DFT results

1. Li2SrBr4 (Imma): a calculation of Eu²⁺'s light (r2SCAN+U ΔSCF and a learned potential's force constants) luminescence bandwidth of divalent europium at room temperature 246 meV